DFT (PBEsol) run on WV2C3 (space group Cm, No. 8) finished: resistivity at 300 K = 49.3 μΩ cm
hybrid DFT (HSE06) run on LiCaYF6 (space group P3) finished: calculated smallest direct gap = 10.32 eV, shear modulus (Hill average) = 39.44 GPa, Young's modulus (Hill average) = 101.7 GPa, elastic constant C11 = 113.2 GPa, elastic constant C12 = 53.57 GPa, elastic constant C13 = 60.68 GPa
hybrid DFT (HSE06) run on Ni4AuGa3 (space group P4/mmm) finished: calculated band gap = 0.00 eV
PBEsol+D3(BJ) run on Cd3HgTe4 (space group R3m, No. 160), ε_[1-100] = +0.75%, uniaxial finished: calculated smallest direct gap = 0.380 eV [experiment: Cd0.75Hg0.25Te (alloy, F-43m): optical gap 1.03 eV (film, electrodeposited, annealed at 300 C, optical absorption)]
WC run on ZrTiSi2O8 (space group Immm) finished: volume = 9.8 Å³/atom
r2SCANh run on SrCaSb (space group I4/mmm, No. 139), at 2 GPa (remark: doubtful) finished: calculated band gap = 0.64 eV
DFT (PBEsol) run on BaAuSnGe2 (space group I4mm, No. 107) finished: formation energy = -0.53 eV/atom
hybrid DFT (HSE06) run on TiRuCu2 (space group P4/mmm, No. 123) finished: volume = 13.0 Å³/atom
DFT (PBEsol) run on ZrGaAl (space group P4/nmm, No. 129) finished: bulk modulus = 114 GPa
DFT (PBEsol) run on SrSbPO6 (space group P312) finished: elastic constant C33 = 139.5 GPa, elastic constant C44 = 46.63 GPa, Poisson's ratio (Hill average) = 0.288, longitudinal speed of sound in a polycrystal = 6.398 km/s, transverse speed of sound in a polycrystal = 3.491 km/s, elastic Debye temperature = 496.6 K
DFT (PBEsol) run on Ga4NP2As (space group Pm, No. 6) finished: lowest optical phonon at the zone centre (negative if imaginary) = 62.83 cm⁻¹
r2SCAN+rVV10 run on α-As2Se3, -3% strain along [001], no Poisson relaxation finished: calculated smallest direct gap = 1.768 eV [experiment: unstrained As2Se3 (phase not stated): smallest direct gap 2.0 eV (single crystal, 300 K, optical absorption)]